Calculated properties

PET-OMAD-S (machine-learned potential) run on Na4I3Cl (Pm-3m) (remark: doubtful: the cell and its end members may not have kept one structure) finished: mixing energy relative to NaCl and NaI in the Fm-3m structure = 38.69 meV/atom